LAK run on cubic InGa3Sb4 in Pm-3m (remark: doubtful: it includes the strain energy of another functional's geometry) finished: E_mix (ref. InSb and GaSb, both Fm-3m) = 25.52 meV/atom